Computed values

compound  symmetry  system  theory  remark  result
*CH3N(CH3)CH2C(CH3)(O)O → *CH3N(CH3)CH2C(CH3)O + *O over Cu(111)  -  -  r²SCAN+rVV10//rev-vdW-DF2  not checked against measurements  reaction energy (each species adsorbed separately) 0.51 eV
otherwise chlorine-terminated Si(001)-2×1 surface  -  reaction CH3* + H* → CH4(g) (recombinative desorption) at the two atoms of one dimer (Si-CH3 and Ge-H), simulation cell of area 2.36 nm²  r²SCAN+rVV10  not checked against measurements; other bonds change too; the surface rearranged as it relaxed  reaction energy (to the separated products) 1.70 eV; reaction energy (to the adsorbed products, before desorption) 1.48 eV; desorption energy of the gaseous product 0.22 eV
Si32P4O74 model of phosphosilicate glass with one phosphorus atom per eight silicon atoms  -  reaction P-O + HCl → P-Cl + H-O of one molecule with one P-O bond, P–O scission at a site chosen as representative, 1.57 Å bond, target P bound to 4 O, leaving-group O shared by 1 P and 1 Si with a bridging angle of 134°  r²SCAN+rVV10  not checked against measurements; the glass is a bond-switching model  energy of the molecule beside the bond before it reacts (relative to the free gas and the empty glass) -0.44 eV
amorphous SiO2 with 4.1 OH per nm²  -  band of the bend of SiH bonded to Cl and two O (2 modes per cell) at the reacting site after the step O-SiHCl2* + H2O → O-SiHCl(OH)* + HCl (earlier: SiHCl3 binds at O-H and loses Cl as HCl), 1.5 nm² cell  r²SCAN+rVV10  such values missed their lab check in r2SCAN+rVV10; one small patch, and a learned potential made the glass; the product may have lower forms  harmonic wavenumber of the band's lowest mode 833 cm-1; harmonic wavenumber of the band's highest mode 847 cm-1; harmonic wavenumber (as seen by a field normal to the surface) 847 cm-1; harmonic wavenumber (as seen by a field parallel to the surface) 834 cm-1
[Pb(NH3)3(H2O)2]²⁺(aq)  -  roughly square pyramidal, singlet  B3LYP-D4/C-PCM with no outer waters  -  O-H bond length of the most positive H 0.970 Å; zero-point energy 414.7 kJ/mol; coordination number of Pb 5
amorphous In-Ga-Zn oxide (In:Ga:Zn = 1:4:1)  -  12 Zn atoms, defect-free, quenched sample 1  r2SCAN  not checked against measurements; a learned potential made the glass  standard deviation over atoms of the initial-state Zn 1s shift 0.32 eV; lowest initial-state Zn 1s binding-energy shift (relative to their mean) -0.45 eV; highest initial-state Zn 1s binding-energy shift (relative to their mean) 0.63 eV
monoclinic zirconium(IV) oxide  -  O-site B, Wyckoff position 4e, coordinated by 3 Zr and 1 O at 2.21 Å on average, chemical potentials chosen to minimize the formation energy, μ_B = -1.4 eV and μ_O = -5.42 eV referenced to the elements  r²SCAN with HSE06 band edges  not checked against measurements  formation energy with Fermi level at valence band top (charge +4) -9.94 eV; formation energy with Fermi level at valence band top (charge +3) -6.92 eV; formation energy with Fermi level at valence band top (charge +2) -3.19 eV; formation energy with Fermi level at valence band top (charge +1) 0.29 eV; formation energy with Fermi level at valence band top (charge 0) 4.59 eV; formation energy with Fermi level at valence band top (charge -1) 8.94 eV
initially bare InP(110), after adsorbing 16.3 H per nm²  -  1.47 nm² cell  r²SCAN+rVV10  a rebuilt layer, which a real surface needn't reach; this method missed its lab check on level shifts  shift of the vacuum level from the unmodified surface (against the potential deep in the slab) -1.21 eV
pre-reaction complex of the gas-phase ligand exchange Al(CH3)2Cl + Al(C2H5)3 → Al(C2H5)(CH3)2 + Al(C2H5)2Cl  -  total electron spin 0  PBE0-D3(BJ)//ωB97X-D3(BJ)  not checked against measurements  enthalpy at 298 K relative to the separated reactants -98.6 kJ/mol
B20 rhodium monosilicide  -  -  TASK  not checked against measurements  Fermi surface area summed over both spins 3.97 Å⁻²; mean Fermi velocity 3.58 ×10⁵ m/s; density of states at the Fermi level 0.117 states/(eV atom)
pristine Co(0001)  -  reaction HfI4 → HfI3* + I*, supercell area of 0.84 nm²  r²SCAN+rVV10  -  Hf-I distance at the transition state (a bond that the reaction breaks) 4.53 Å; lower bound on the transition state's imaginary frequency 42 cm-1; zero-point correction to the transition-state energy (relative to the separated reactants) 0.00 eV
a-InGaZnO4 obtained at a quenching rate of 270 K ps⁻¹  -  O atom (of a hydroxyl; neighbours Ga at 1.93 Å (which has 4 O), In at 2.35 Å (6 O); H at 0.975 Å; 0.97 Å from the defect) at interstitial H (charge +1; as a hydroxyl; nearest metals Ga at 2.4 Å, In at 2.6 Å, In at 2.8 Å, Zn at 2.9 Å and Ga at 3.1 Å)  LAK ΔSCF on r²SCAN geometries  a learned potential made the glass; without the cell's charged background, about 0.2 eV higher per unit of positive charge  core-level O 1s binding-energy shift (relative to its element's mean in the defect-free film) 2.13 eV
amorphous 10:1:1 indium-gallium-zinc oxide  -  In atom (bonded to 5 O; 3.96 Å from the defect) at interstitial H (charge -1; as a hydroxyl; nearest metals Ga at 2.4 Å, In at 2.4 Å, Zn at 2.6 Å, In at 2.8 Å and In at 3.1 Å)  r2SCAN  not checked against measurements; a learned potential made the glass; metals trap two of the electrons, and in HSE06 such forms are almost never as stable as charge +1; includes a lasting rearrangement of the glass; without the cell's charged background, about 0.2 eV higher per unit of positive charge; with the core hole its sign may differ  initial-state In 1s binding-energy shift (relative to its element's mean in the defect-free film) 0.21 eV; initial-state In 1s binding-energy shift (relative to the same atom without the defect) 0.39 eV
bare β-Si3N4(0001)  -  etch step COF2(g) → COF (on 1 N and 1 Si) + F (on 1 Si) (COF2 breaking its C-F bond), 1.50 nm² cell  RPBE//r²SCAN+rVV10  not checked against measurements; the surface is metastable, as it has a lower form  reaction energy (from the separated reactants to the product) -4.86 eV
the gas-phase dissociation MoCl2Br → MoClBr + Cl  -  -  PBE0-D3(BJ)//ωB97X-D3(BJ)  not checked against measurements  bond dissociation energy at 0 K 3.93 eV
gaseous TeMe2  -  name: dimethyltellurium  r²SCAN-D4//ωB97X-D3(BJ)  not checked against measurements  vertical ionization energy 7.71 eV; adiabatic ionization energy 7.68 eV
wurtzite GaN  P63mc  vacancy of N next to interstitial H, charge 0, Cs symmetry, local vibrational mode: the 3rd highest of 3, a bend or wag of H across its bonds to Ga and Ga  HSE06 at r²SCAN's lattice  -  harmonic wavenumber 806 cm-1
the reaction SiF3CH3* → CH3* + SiF3* on Si-terminated NbSi2(10-12)  -  -  r²SCAN+rVV10//rev-vdW-DF2  the same calculation in rev-vdW-DF2 missed its lab check; the surface itself rearranges; a much lower path may exist; DFT didn't follow the whole path  activation barrier from the adsorbed reactant 1.10 eV; energy of the transition state relative to the gas-phase reactant 0.77 eV
excess Li atom in non-crystalline SnO2  -  charge state q = +1, lowest-energy site per supercell, averaged over supercells  r2SCAN  this method missed its lab check; a learned potential made the glass  distance from Li to its nearest atom 1.88 Å
a-In-Ga-O (cation ratio In:Ga = 3:1)  -  O atom (bonded to 2 In and 1 Ga; 3.11 Å from the defect) at interstitial H (charge -1; as a hydroxyl; nearest metals Ga at 2.5 Å, In at 2.6 Å, In at 2.9 Å, Ga at 3.0 Å and In at 3.1 Å)  LAK on r²SCAN geometries  such values missed their lab check; a learned potential made the glass; metals trap two of the electrons, and in HSE06 such forms are almost never as stable as charge +1  quadrupole coupling C_Q of ¹⁷O 5.61 MHz
dissociation of adsorbed O2 into 2 adsorbed O atoms on Ir(211)  -  -  harmonic transition-state theory on optB88-vdW//rev-vdW-DF2  the same calculation in rev-vdW-DF2 missed its lab check on barriers; it probably has a faster way to split  log10 of the forward rate constant in s⁻¹ (200 °C) 13.0; log10 of the forward rate constant in s⁻¹ (300 °C) 13.1; log10 of the forward rate constant in s⁻¹ (400 °C) 13.1; log10 of the backward rate constant in s⁻¹ (300 °C, per site at unit coverages) -10.5; log10 of the reaction probability per collision from the gas (300 °C) 0.0
amorphous Ta2O5 with 4.7 OH per nm²  -  MoO2Br2 adsorbed, 1.27 nm² cell  r²SCAN+rVV10  includes a surface proton's move; one patch of a glass that a learned potential made; the slab has a lower form  change in the cell's dipole moment on adsorption (positive if its positive end points outward) -1.05 e Å; zero-point correction to the adsorption energy 0.05 eV; harmonic entropy of adsorption (250 °C, 1 bar) -203 J/(mol K)
the reaction CNH* → NH* + C* on Al-terminated Al3Ti(110)  -  -  r²SCAN+rVV10//rev-vdW-DF2  the same calculation in rev-vdW-DF2 missed its lab check  activation barrier from the adsorbed reactant 0.56 eV
a-Al2O3 with F at an areal density of 7.2 × 10¹⁴ cm⁻²  -  etch step *AlF + HCl(g) → *AlF-Cl + H (on 1 O) (HCl splitting its H-Cl bond), at a site with one Al that starts bonded to F at 1.78, O at 1.80, O at 1.88, O at 1.88 and O at 1.88 Å, 1.11 nm² cell  r²SCAN+rVV10  a surface atom is also pulled from its site; one patch of a glass that a learned potential made; one site of one small amorphous model; the surface is metastable, as it has a lower form  zero-point correction to the reaction energy (from the separated reactants to the product) 0.13 eV